{"compound": "a single Cu adatom on Ru(0001), with a full layer of H in fcc hollows", "system": "unreacted with the surface", "method": "DFT (PBEsol)", "remark": "the same calculation in r2SCAN+rVV10 missed its lab check", "atomic binding energy to the surface, referenced to the atom in vacuum (positive if bound) [eV]": 2.82}
{"compound": "single Co adatom on Si(111), with one CH3 on each top Si atom", "system": "unreacted with the surface", "method": "HSE06+D3(BJ)//r2SCAN+rVV10", "remark": "the same calculation in r2SCAN+rVV10 missed its lab check; an atom lies within the surface", "atomic binding energy to the surface, referenced to the atom in vacuum (positive if bound) [eV]": 1.97}
{"compound": "isolated Co adatom on clean m-HfO₂(-111)", "system": "unreacted with the surface", "method": "rev-vdW-DF2", "remark": "the same calculation in r2SCAN+rVV10 missed its lab check; rests on an intact structure that is metastable against reacting with the surface", "atomic binding energy to the surface, referenced to the atom in vacuum (positive if bound) [eV]": 1.78}
{"compound": "tungsten adatom on silver (111)", "system": "unreacted with the surface", "method": "RPBE", "remark": "the same calculation in r2SCAN+rVV10 missed its lab check", "atomic binding energy to the surface, referenced to the atom in vacuum (positive if bound) [eV]": 1.85}
{"compound": "single Cu adatom on α-cristobalite SiO2(101) with 4.9 Si-H per nm²", "system": "unreacted with the surface", "method": "HSE06+D3(BJ)//r2SCAN+rVV10", "remark": "the same calculation in r2SCAN+rVV10 missed its lab check", "atomic binding energy to the surface, referenced to the atom in vacuum (positive if bound) [eV]": 0.15}
{"compound": "single Co adatom on monolayer WSe₂", "system": "unreacted with the surface", "method": "DFT (PBEsol)", "remark": "the same calculation in r2SCAN+rVV10 missed its lab check", "atomic binding energy to the surface, referenced to the atom in vacuum (positive if bound) [eV]": 2.70}
{"compound": "isolated Pd atom adsorbed on the bare Ta termination of θ-TaN(0001)", "system": "unreacted with the surface", "method": "DFT (PBEsol)", "remark": "the same calculation in r2SCAN+rVV10 missed its lab check", "atomic binding energy to the surface, referenced to the atom in vacuum (positive if bound) [eV]": 5.42}
{"compound": "adsorbed Ir monomer on the p(2×2) buckled-dimer phase of clean Ge(100)", "system": "including any reaction with the surface", "method": "DFT (PBEsol)", "remark": "the same calculation in r2SCAN+rVV10 missed its lab check; it reacts with the surface, and a lower structure may well be missing", "atomic binding energy to the surface, referenced to the atom in vacuum (positive if bound) [eV]": 6.54}
{"compound": "Ta monomer on bare TiN(100)", "system": "unreacted with the surface", "method": "r2SCAN+rVV10", "remark": "this method missed its lab check", "atomic binding energy to the surface, referenced to the atom in vacuum (positive if bound) [eV]": 4.18}
{"compound": "single Co atom adsorbed on monolayer 1T-SnS₂", "system": "including any reaction with the surface", "method": "HSE06+D3(BJ)//r2SCAN+rVV10", "remark": "the same calculation in r2SCAN+rVV10 missed its lab check; it reacts with the surface, and a lower structure may well be missing", "atomic binding energy to the surface, referenced to the atom in vacuum (positive if bound) [eV]": 3.00}
{"compound": "single Ru adatom on monolayer MoS₂", "system": "unreacted with the surface", "method": "HSE06+D3(BJ)//r2SCAN+rVV10", "remark": "the same calculation in r2SCAN+rVV10 missed its lab check", "atomic binding energy to the surface, referenced to the atom in vacuum (positive if bound) [eV]": 2.71}
{"compound": "single Bi adatom on clean α-Al₂O₃(0001)", "system": "unreacted with the surface", "method": "DFT (PBEsol)", "remark": "the same calculation in r2SCAN+rVV10 missed its lab check", "atomic binding energy to the surface, referenced to the atom in vacuum (positive if bound) [eV]": 1.00}
{"compound": "single Ru adatom on bare CoSi2(111), ending in a Si-Co-Si trilayer", "system": "unreacted with the surface", "method": "r2SCAN+rVV10", "remark": "this method missed its lab check", "atomic binding energy to the surface, referenced to the atom in vacuum (positive if bound) [eV]": 6.94}
{"compound": "a single Sb adatom on bare GaN(10-10)", "system": "unreacted with the surface", "method": "r2SCAN+rVV10", "remark": "this method missed its lab check", "atomic binding energy to the surface, referenced to the atom in vacuum (positive if bound) [eV]": 2.36}
{"compound": "a single W adatom on Cu(111)", "system": "unreacted with the surface", "method": "r2SCAN+rVV10", "remark": "this method missed its lab check", "atomic binding energy to the surface, referenced to the atom in vacuum (positive if bound) [eV]": 3.14}
{"compound": "aluminum adatom on molybdenum (110)", "system": "unreacted with the surface", "method": "DFT (PBEsol)", "remark": "the same calculation in r2SCAN+rVV10 missed its lab check", "atomic binding energy to the surface, referenced to the atom in vacuum (positive if bound) [eV]": 4.22}
{"compound": "a single Ru adatom on β-Si3N4(10-10) with 4.5 NH2 and 4.5 NH per nm²", "system": "unreacted with the surface", "method": "r2SCAN+rVV10", "remark": "this method missed its lab check; may include a change of the surface itself; rests on an intact structure that is metastable against reacting with the surface", "atomic binding energy to the surface, referenced to the atom in vacuum (positive if bound) [eV]": 1.47}